When Pt6Ni5Si [Cmmm] is calculated with PET-OMat-S (machine-learned potential), the lowest zone-centre optic mode frequency (negative when imaginary) is 67.14 cm⁻¹.

When TaWMo4 [Cmmm, No. 65] is calculated with PET-OMat-S (machine-learned potential), the lowest zone-centre optic mode frequency (negative when imaginary) is 138.8 cm⁻¹.